Compound & Functional & Remark & Result \\
\hline
a single Y adatom on bare β-Si3N4(0001) & r2SCAN+rVV10 & the adatom is metastable, as it's lower once it enters or rearranges the surface; the surface is metastable, as it has a lower form & adatom–N bond length (shortest) at the most stable site 2.28 Å; height above the topmost atom of the clean surface at the most stable adsorption site 0.70 Å; QTAIM (Bader) charge at the minimum-energy site 1.98 e; absolute value of the Hirshfeld-projected spin moment on the adatom, most stable site 0.16 μ_B \\
one W atom coadsorbed with 0.25 monolayer of N on Cu(111) & r2SCAN+rVV10 & the added element's arrangement is assumed & nearest-neighbour distance to N at the saddle point for the most facile hop 1.72 Å; saddle-point height over the outermost atom of the clean surface, lowest-energy hopping path 0.90 Å; q$_{Bader}$(TS), lowest-barrier hop 0.99 e; magnitude of the Hirshfeld atomic spin population N↑ − N↓ of the adatom at the easiest hop's saddle point 1.63 μ_B \\